First-principles data

r²SCAN, with a core hole run on Ni2GaO4 (Fd-3m), element: Ga finished: mean Ga 2p3/2 binding energy with a core hole = 1116.04 eV, range of the Ga 2p3/2 binding energies over the sites = 0.00 eV